[HSE06 on r2SCAN+rVV10 geometries] t-ZrO₂ (112) slab in vacuum (P42/nmc, 8 cation layers), indexed on a 3.6 × 3.6 × 5.2 Å cell, with 3 × (O replaced by NH) on each face per 37 Å² cell (remark: not checked against measurements; the bare film is only metastable): reaction energy ΔE per replacement of O with NH on the pristine film, consuming NH₃ and releasing H₂O (negative if favourable) = 0.857 eV